Simulation summary

According to SOGGA, a neutral tin vacancy (V_{Sn}) (next to 5 Ni and 1 Sn) in monoclinic Ni₇Sn₈ (No. 10) (30-atom cell, Ni-rich) (remark: doubtful: it includes the strain energy of another functional's geometry) has a defect formation enthalpy ΔHf of 1.90 eV.
According to SevenNet-l3i5 (machine-learned potential), arsenic incorporated on the sulfur sublattice (As_{S}) in rhombohedral Sb₂SSe₂ (No. 160) (1 in 7) (remark: doubtful: it includes the strain energy of another functional's geometry) has a substitution energy of 0.43 eV.
According to PBEsol+DMFT, the (001) surface of Ir2Rh (I4/mmm) (11.4 Å film) has a maximum dynamically screened moment of a d shell in the paramagnetic state of 0.100 μ_B, an instantaneous d-shell moment (maximum over sites) of 1.297 μ_B and a quasiparticle mass enhancement 1/Z of 1.058.
At the DFT (r2SCAN) level, cubic TaNbW₂(110) (No. 225) (6.8 Å film) shows an average nearest-neighbor distance of 2.764 Å, a film thickness measured between the outermost atomic centers of 4.550 Å and a shortest interatomic distance d_min of 2.746 Å.
At the hybrid DFT (HSE06) level, triclinic HfTiNi₂Si₈ (No. 1) shows a D(E) averaged from about 0.4 eV below to about 0.4 eV above EF of 0.293 states/eV per atom.
According to r2SCAN+rVV10, neutral antisite aluminum on the nickel sublattice (Al_{Ni}) (6-fold site) in rhombohedral Ni₂CuAl₅ (No. 160) (32-atom cell) has a D(E) averaged from about 0.4 eV below to about 0.4 eV above EF of 0.424 states/eV per atom.
According to HISS, orthorhombic Li₄CuNCl₂(010) (No. 71) (14.7 Å film) has a calculated energy gap of 1.11 eV.
At the WC level, tetragonal Au₈SiGeO₈ (No. 81) shows a CBM effective mass of 0.81 mₑ.